delafossite PtCoO2(0001) with a hexagonal Pd2Ge(11-21) overlayer by r²SCAN+rVV10 -> work of separation 4.51 J/m², shortest distance across 2.41 Å, contact potential -0.27 eV